r²SCAN gives the (311) face of spinel Co<sub>2</sub>ZnS<sub>4</sub> (without spin polarization) (remark: may be polar) a surface energy of 1.05 J/m^2.
r²SCAN gives CsSrBr3 [Pnma] an E<sub>f</sub> of -2.29 eV per atom.
strained cells' stresses (r2SCAN+D4) gives As2Te2Se [R-3m] (temperature: 600, carriers: holes, doping: 19) a longitudinal elastic stiffness given to AMSET of 62 GPa.
r2SCAN0 predicts that La<sub>4</sub>Ba<sub>3</sub>O<sub>9</sub> [R3] has a net spin moment of 0.00 μ_B/atom.